monoclinic Ru6CuIr2Co6 in Cm by DFT-HSE06 (remark: not the ground state; doubtful: it includes the strain energy of another functional's geometry) → ΔH_mix relative to Ru2IrCo2 (R3m) and Ru2CuCo2 (R3m) -1.556 meV atom⁻¹
Ru6Cu2IrCo6 in Cm by DFT-HSE06 (remark: not the ground state; doubtful: it includes the strain energy of another functional's geometry) → ΔH_mix relative to Ru2IrCo2 (R3m) and Ru2CuCo2 (R3m) 6.137 meV atom⁻¹